First-principles data

- ε-molybdenum trioxide, two-dimensional structure, 2L: HSE06@PBE calculated energy gap 3.28 eV; vs measured: bulk MoO3 (Pnma): optical gap 3.05 eV (direct edge, optical spectra)